| Crystal | Space group | Method | C<sub>44</sub> [GPa] | Poisson's ratio (Hill) | Longitudinal wave velocity of the polycrystalline aggregate [km/s] | Isotropic aggregate V<sub>S</sub> [km/s] | Debye temperature from elastic wave velocities [K] |
|---|---|---|---|---|---|---|---|
| AlCu<sub>4</sub>Pt<sub>3</sub> | R3m | EAM (force field) | 38.60 | 0.378 | 4.020 | 1.781 | 249.8 |